Crystal & Symmetry & Case & Functional & Remark & Result \\
\hline
2H-tungsten(IV) selenide & - & Li at an interstitial site & r2SCAN+rVV10 with HSE06 band edges & - & (1+/0) thermodynamic transition level above the valence band edge 1.45 eV; (1+/0) thermodynamic transition level below the conduction band edge 0.06 eV \\
HfZrO4 (hafnium zirconate) & P2_1 & substitutional Mg on the Zr site & r2SCAN with HSE06 band edges & further charges may be stable & (0/2-) thermodynamic transition level above the valence band edge 1.24 eV; (0/2-) thermodynamic transition level below the conduction band edge 4.46 eV \\
BaY2Si2O7F2 & P-1 & (010) facet, outermost layer F, subsurface O & r²SCAN & - & γ_surf 0.66 J/m^2 \\
zinc-blende HgSe & F-43m & Se migration by the interstitial mechanism, path: the easiest that leads in all three directions & r2SCAN+rVV10 on a learned potential's paths & - & Em (3D) 0.09 eV \\
Lu6WO12 & R-3 & substitutional Zr on the Lu site & r2SCAN with HSE06 band edges & further charges may be stable & (1+/0) thermodynamic transition level above the valence band edge 3.22 eV; (1+/0) thermodynamic transition level below the conduction band edge 1.10 eV \\
NbAu & Cmme & (110) surface, ending in NbAu over NbAu & r²SCAN & - & outward relaxation of surface Nb atoms relative to the slab center -0.22 Å; outward relaxation of surface Au atoms relative to the slab center -0.03 Å \\
CaMg3SiN4 & I4_1/a & substitutional Al on the Si site, Δμ at the growth limit of lowest defect ΔHf & r2SCAN with HSE06 band edges & further charges may be stable & ΔHf (EF = E_VBM + Eg/2) 0.42 eV \\
TeSe2 & R-3m & (10-110) facet, outermost layer Se, subsurface Se, Te and Se & r2SCAN+rVV10 & - & γ_surf 0.27 J/m^2 \\
NbAs (niobium monoarsenide) & P-6m2 & (10-10) facet, outermost layer Nb, subsurface As & r²SCAN & - & work function Φ 3.95 eV \\
skippenite (Bi2TeSe2) & R-3m & H at an interstitial site, Δμ at the growth limit of lowest defect ΔHf & r2SCAN+rVV10 with HSE06 band edges & - & ΔHf (EF = E_VBM + Eg/2) 1.15 eV \\
Mg3WO6 & R-3 & Nb on W's site, site 3a at 0 0 0 & r2SCAN with HSE06 band edges & - & unpaired-spin count for q = +1 0.00; unpaired-spin count for q = 0 1; unpaired-spin count for q = -1 0.00 \\
B2 LuCd & - & (111) facet, outermost layer a half layer of Cd, subsurface Lu & r²SCAN & - & γ_surf 1.32 J/m^2 \\
Bi2GeS4 & Pnma & (001) surface, ending in 2 S over Ge & r2SCAN+rVV10 & - & outward relaxation of surface S atoms relative to the slab center -0.22 Å \\
Sm2CoScO6 & P2_1/c & interstitial O & r2SCAN with HSE06 band edges & further charges may be stable & emission bandwidth at 300 K for hole capture by a center of charge -2 0.62 eV \\
Hf2Ga3 & Fdd2 & (111) facet, outermost layer Ga, subsurface Ga and Hf & r²SCAN & - & work function Φ 4.30 eV \\
monoclinic hafnium dioxide & P2_1/c & pair made of substitutional Al on the Hf site and substitutional N on the O site & PBE0 & Al_Hf–N_O(+4) has rearranged away from the named sites & (4+/3+) thermodynamic transition level above the valence band edge 1.29 eV \\
HfFeSi & Pnma & neutral Si vacancy, Si-rich & r²SCAN & - & formation energy before geometry optimization 3.84 eV; total moment difference (final − initial) 0.3 μ_B \\
CaY2O4 & Fd-3m & neutral O-site vacancy, under oxygen-rich conditions & r²SCAN & - & formation energy before geometry optimization 7.12 eV; total moment difference (final − initial) 0.0 μ_B \\
Na4AuTl & Fmmm & (010) facet, outermost layer a half layer of Na2Tl2, subsurface 3 Na & r²SCAN & - & direction-averaged surface stress (tensile positive) 0.0 N/m \\
Mg2Si & Fm-3m & (110) surface, ending in Mg2Si over Mg2Si & r²SCAN & - & direction-averaged surface stress (tensile positive) 0.4 N/m \\
AgxCu1−xGaO2 (x = 0.367) & R-3m & random solid solution & HSE06 & - & calculated VBM–CBM gap 2.21 eV \\
rock-salt strontium sulphide & Fm-3m & interstitial S & HSE06 & - & (2+/1+) thermodynamic transition level above the valence band edge 0.12 eV; (2+/1+) thermodynamic transition level below the conduction band edge 3.33 eV; (1+/0) thermodynamic transition level above the valence band edge 0.24 eV; (1+/0) thermodynamic transition level below the conduction band edge 3.21 eV; (0/2-) thermodynamic transition level above the valence band edge 3.37 eV; (0/2-) thermodynamic transition level below the conduction band edge 0.08 eV \\
Pb2ZrTiO6 (lead zirconate titanate 50/50) & P4mm & substitutional Tl on the Pb site & HSE06 & - & (1+/1-) thermodynamic transition level above the valence band edge 0.85 eV; (1+/1-) thermodynamic transition level below the conduction band edge 2.62 eV \\
LaB2C2 & P4/mbm & (001) facet, outermost layer a half layer of La, subsurface B2C2 & r²SCAN & - & γ_surf 1.50 J/m^2 \\